First-principles data

* amorphous SiO2 with 4.1 OH per nm², Si atom (in a molecule with no bond to the surface; bonded to O and 3 C) of intact adsorbed SiMe3(OH), coverage 0.69 per nm²: PBEsol ΔSCF on r2SCAN+rVV10 geometries (remark: its lab check passed, but had no case like this; one small patch, and a learned potential made the glass; the surface is metastable, as it has a lower form) BE(Si 2p3/2) relative to E_vac of the surface prior to adsorption (single-line experimental calibration) 106.12 eV, Si 2p3/2 relative binding energy (substrate line set to zero) -2.47 eV
* (NH2 + H)/Si(100)-(2×1) (one pair per dimer, all NH2 on one side of the row), Si atom (bonded to 3 Cl and Si) of intact adsorbed Si2Cl6, adsorbed at an areal density of 0.85/nm²: HSE06 ΔSCF on r2SCAN+rVV10 geometries (remark: its lab check passed, but had no case like this) BE(Si 2p3/2) relative to E_vac of the surface prior to adsorption (single-line experimental calibration) 106.45 eV, Si 2p3/2 relative binding energy (substrate line set to zero) 3.09 eV
* Si0.5Ge0.5(100)(2×1) surface with one chlorine atom bonded to each end of every dimer, surface Si atom (bonded to Cl, Ge and Si, and to O of the adsorbate; 2.3 Å below the adsorbate-free surface's top heavy atom) beside intact adsorbed O2, adsorbed at an areal density of 0.82/nm²: PBEsol ΔSCF on r2SCAN+rVV10 geometries (remark: one random arrangement of the alloy; at best metastable, as a reacted form is lower; a bond of the surface opens) BE(Si 2p3/2) relative to E_vac of the surface prior to adsorption (single-line experimental calibration) 106.78 eV, Si 2p3/2 relative binding energy (substrate line set to zero) 1.42 eV
* bare (0001) face of beta-Si3N4, surface Si atom (bonded to 3 N, and to F of the adsorbate; 0.2 Å below the adsorbate-free surface's top heavy atom) beside reacted BF3 (split into BF2 (on N and Si) and F (on Si)), adsorbed at an areal density of 0.67/nm²: HSE06 ΔSCF on r2SCAN+rVV10 geometries (remark: its lab check passed, but had no case like this; the surface is metastable, as it has a lower form; other products may be lower) BE(Si 2p3/2) relative to E_vac of the surface prior to adsorption (single-line experimental calibration) 108.31 eV, Si 2p3/2 relative binding energy (substrate line set to zero) 1.50 eV
* bare C54-phase TiSi2(001), surface Si atom (bonded to 2 Si and 4 Ti, and to B of the adsorbate; level with the adsorbate-free surface's top heavy atom) beside intact adsorbed BH3, adsorbed at an areal density of 0.64/nm²: r2SCAN ΔSCF on r2SCAN+rVV10 geometries (remark: its lab check passed, but had no case like this; the thin slab distorts; the surface is metastable, as it has a lower form; a bond of the surface opens) Si 2p3/2 core-level binding energy (CLBE, Fermi-level reference, aligned to one measured peak) 99.01 eV, Si 2p3/2 relative binding energy (substrate line set to zero) 0.04 eV, Si 2p3/2 CLS in the initial-state approximation, relative to the substrate peak 0.02 eV, ΔBE_final(Si 2p3/2) vs. substrate peak 0.02 eV